{"formula": "Ni₁₂In₆TaTe₁₂ (nickel indium tantalum telluride)", "sg": "P2₁/m", "case": "(121̄) facet, no spin", "xc": "r²SCAN+rVV10", "WF [eV]": 4.74}
{"formula": "NiPtGeSi(102) slab", "sg": "P2₁/m", "case": "no spin", "xc": "r²SCAN", "WF [eV]": 4.71}
{"formula": "Pd₆Hg₂Sb (palladium mercury antimonide)", "sg": "Cmmm", "case": "(110) facet", "xc": "r²SCAN", "WF [eV]": 4.63}
{"formula": "Cu₃Si₂ (copper silicide)", "sg": "R3̄m", "case": "(011̄5) facet", "xc": "r²SCAN", "WF [eV]": 4.56}
{"formula": "ZrAl₂Si (zirconium aluminum silicide)", "sg": "I4/mmm", "case": "(110) facet", "xc": "r²SCAN", "WF [eV]": 3.96}
{"formula": "Sc3Ni", "sg": "Pnma", "case": "(100) surface, no spin", "xc": "r²SCAN", "WF [eV]": 2.74}
{"formula": "Zr₂Si (dizirconium silicide)", "sg": "I4/mcm", "case": "(103) facet", "xc": "r²SCAN", "WF [eV]": 3.59}
{"formula": "Li-Rh-Pd-In compound Li₃Rh₃Pd₂In₂", "sg": "R3̄m", "case": "(112̄0) facet", "xc": "r²SCAN", "WF [eV]": 4.25}
{"formula": "LiCr4N5", "sg": "C2/m", "case": "(101) surface", "xc": "r²SCAN", "WF [eV]": 4.18}
{"formula": "Lu₂Al₂S₂F₇(001) slab", "sg": "I4/mmm", "xc": "r²SCAN", "WF [eV]": 1.76}
{"formula": "TiFeSb (titanium iron antimonide)", "sg": "Pnma", "case": "(112) facet", "xc": "r²SCAN", "WF [eV]": 4.46}
{"formula": "Mn3FeCo4Bi2", "sg": "I4/mmm", "case": "(001) surface", "xc": "r²SCAN", "WF [eV]": 3.84}
{"formula": "ZrGaAlGe", "sg": "I-4m2", "case": "(110) surface", "xc": "r²SCAN", "WF [eV]": 4.17}
{"formula": "TaAu2", "sg": "Cmcm", "case": "(010) surface", "xc": "r²SCAN", "WF [eV]": 4.78}
{"formula": "SnTe₃ (tin telluride)", "sg": "R3̄m", "case": "(112̄6) facet", "xc": "r²SCAN", "WF [eV]": 4.57}
{"formula": "Hf-Ni-Pd compound HfNiPd", "sg": "P4/nmm", "case": "(111) facet, no spin", "xc": "r²SCAN", "WF [eV]": 4.03}